Calculations on BiAs3S6 [Pmc21] with rVV10 (remark: doubtful: the cell and its end members may not have kept one structure) yield a mixing enthalpy with respect to Pnma As2S3 and Pnma Bi2S3 of 21.94 meV per atom. Calculations on Bi7AsS12 [Pm] with vdW-DF-cx (remark: doubtful: it includes the strain energy of another functional's geometry) yield a mixing enthalpy with respect to Pnma As2S3 and Pnma Bi2S3 of 11.09 meV per atom.